DFT results

In8AsPS4 (space group Amm2) was studied in DFT (PBEsol), where its calculated band gap equals 0.00 eV.
CuAg (space group No. 11) (-1.5% uniaxial strain along [001]) was studied in EAM (force field), where its volume equals 14.5 Å³/atom.
Within DFT (LDA), BiCr2Te6 (space group No. 162) (spins ferromagnetic) is found to have a net moment of 0.48 μB/atom.
Within PET-MAD-S 1.6 (machine-learned potential), Sn4AuNi2 (space group No. 166) is found to have a volume of 19.7 Å³/atom.
Within r2SCAN+D3(BJ)+SOC, SnReTeS2Se (space group No. 8) (+3% biaxial strain in the (010) plane) is found to have a density of states within about 0.4 eV of the Fermi level of 0.378 states/eV per atom.
Within r2SCAN+rVV10, Ag3AuSr4 (space group No. 25) is found to have a density of states within about 0.2 eV of the Fermi level of 0.597 states/eV per atom.
GaB2As2Sb (space group No. 44) was studied in mTASK, where its density of states within about 0.2 eV of the Fermi level equals 0.034 states/eV per atom.
Zn2CoSe2O9 (space group No. 11) was studied in DFT (r2SCAN), where its net moment equals 0.21 μB/atom.
Al2FeSn4O (space group No. 164) was studied in hybrid DFT (HSE06), where its density of states within about 0.2 eV of the Fermi level equals 0.351 states/eV per atom, its spin polarisation near the Fermi level equals -6.95 % and its largest spin moment on one atom equals 2.755 μB.
Within PET-OMat-S (machine-learned potential), Nb5TaC6 (space group No. 155) (remark: without LO-TO splitting) is found to have a top optical phonon of 641 cm-1.
Within MS-B86bl, PdTe2Br6 (space group No. 2) (at 2 GPa) is found to have a hole mass (harmonic mean over directions) of 0.896 m_e.
neptunium tribromide (space group No. 176) (+2.4% biaxial strain in the (0001) plane) was studied in DFT (r2SCAN), where its net moment equals 1.00 μB/atom.
Within WC, a 2D sheet of indium(III) bromide is found to have an electron affinity of 4.34 eV.
C6H14N2 (space group No. 14) was studied in HSE06+D3, where its calculated smallest direct gap equals 5.849 eV and its hole mass (harmonic mean over directions) equals 2.143 m_e.
Within DFT (PBEsol), CoRhAl (space group P3m1) is found to have a density of states within about 0.2 eV of the Fermi level of 0.952 states/eV per atom, a spin polarisation near the Fermi level of -18.46 %, a shear modulus (Hill average) of 97.15 GPa, a Young's modulus (Hill average) of 247.4 GPa, an elastic constant C11 of 318.7 GPa and an elastic constant C12 of 119.0 GPa.
ordered SbScSe1.5Te1.5 (space group No. 160) (-1.5% biaxial strain in the (0001) plane) was studied in HSE06+D3, where its strain normal to the (0001) plane equals 0.990 %.
HgBa2As2 (space group No. 36) (-2.4% biaxial strain in the (001) plane, other dimensions held) was studied in evGW@r2SCAN, where its calculated band gap equals 0.53 eV.
Hf2ZrTiO8 (space group C2/m) was studied in DD-r2SCANH, where its calculated band gap equals 4.63 eV.
Sr4V3O10 (space group I4/mmm) was studied in mBEEF (remark: not the ground state), where its density of states within about 0.4 eV of the Fermi level equals 0.297 states/eV per atom, its spin polarisation near the Fermi level equals 96.54 % and its largest spin moment on one atom equals 1.104 μB.
Within optB88-vdW, palladium metaarsenate (space group No. 162) (-1% biaxial strain in the (10-10) plane) is found to have a density of states within about 0.2 eV of the Fermi level of 0.437 states/eV per atom.
Within hybrid DFT (HSE06), SrAgTeBr (space group P4/nmm) (on the lattice of SrAgTeCl) is found to have a calculated band gap of 2.32 eV.
Within DFT (r2SCAN), In2Fe6N (space group No. 225) (remark: doubtful) is found to have an energy of formation of 0.10 eV/atom.
SnGaZn2 (space group No. 51) was studied in DFT (PBEsol), where its density equals 7.218 g/cm³, its mean distance to the nearest neighbour equals 2.778 Å, its lattice constant a equals 4.233 Å, its lattice constant b equals 4.182 Å, its lattice constant c equals 8.296 Å and its mean distance from the Sn site to its 12 nearest neighbours equals 3.085 Å.
Within DFT (PBEsol), AlCo2Si2 (space group No. 164) is found to have a volume of 12.0 Å³/atom.